crystal; system; functional; remark; mean length of the stretching bonds [Å]
α-cristobalite SiO2(101) with 4.9 single silanols per nm²; "band of the O-H stretch of weakly hydrogen-bonded OH bonded to Si (the lower in wavenumber of 2 such; one mode per cell) at the reacting site after the step O-H* + HfCp2Me2 → O-Hf(C5H5)2Me* + CH4, 1.6 nm² cell"; GGA-PBEsol; the product may have lower forms; 0.987
pristine Si(001)(2×1); band of the symmetric Si-Cl stretch of Cl bonded to Si (one mode per cell) at the reacting site after the step SiH2Cl2(g) → SiHCl2* + H* (at the two atoms of one dimer (bare Si and bare C)), 2.4 nm² cell; rev-vdW-DF2; the product may have lower forms; 2.071